Li12Mg3Si4 (space group I-43d) by DFT (r2SCAN) => ħω_p (intraband, unscreened) 1.43 eV, energy of the lowest plasmon mode 12.85 eV, solar absorptivity of the opaque material 52 %, T_vis of a 10 nm film 21 %, mean imaginary part of the interband dielectric function from 800 to 2500 nm 20
Ba2Ru3O8 (space group C2/m) by DFT (r2SCAN) => B/G 3.82, longitudinal wave velocity 5.15 km s⁻¹, transverse acoustic velocity 2.27 km s⁻¹, mean sound speed 2.56 km s⁻¹, θ_Debye 309 K, κ_min 0.89 W m⁻¹ K⁻¹
Sc2Ni (space group Fd-3m) by DFT (r2SCAN) => CIELAB lightness L* 78, a* coordinate in CIELAB color space -2, colour coordinate b* -3, C* value in CIELAB color space 4
NiSnTaO6 (space group P4_2nm) by r²SCAN+U => basal-plane hole effective mass 1.7 m_0, mh* along c 1.5 m_0
CsK2ZrCl8 (space group P2/m) by r²SCAN+rVV10 => effective hole mass parallel to a 0.058 m_0
Cs2IrTe3O12 (space group C2/m) by r²SCAN shifted to the HSE06 gap => long-wavelength limit of the optical refractive index n∞ 2.18, ion-clamped dielectric constant 4.75, 589 nm refractive index 2.09, long-wavelength birefringence 0.235, birefringence at 589 nm 0.276, absorption threshold for vertical transitions at α = 1 μm⁻¹ 1.55 eV
KLuSe2 (space group R-3m) by hybrid DFT (HSE06) => calculated band gap 2.8 eV
BaIn2Ga2 (space group I4/mmm) by DFT (r2SCAN) => CIELAB lightness L* 82, a* coordinate in CIELAB color space -1, colour coordinate b* -5, C* value in CIELAB color space 5